At the DFT-r2SCAN level, PdCu5Al2 (Pbam) shows an EFG V$_{zz}$ (Pd) of -5.74 ×10²¹ V/m², a η$_{Q}$(Pd) of 0.36, a Pd quadrupolar coupling constant C$_{Q}$ (absolute value) of 91.6 MHz, a highest Pd NQR frequency of 26.8 MHz, an EFG V$_{zz}$ (Al) of 0.59 ×10²¹ V/m² and a η$_{Q}$(Al) of 0.55.
According to DFT-r2SCAN, Er$_{3}$Cu$_{4}$Sn$_{4}$ (Immm) has an EFG V$_{zz}$ (Cu) of -1.83 ×10²¹ V/m², a η$_{Q}$(Cu) of 0.71, a Cu quadrupolar coupling constant C$_{Q}$ (absolute value) of 9.74 MHz and a highest Cu NQR frequency of 5.26 MHz.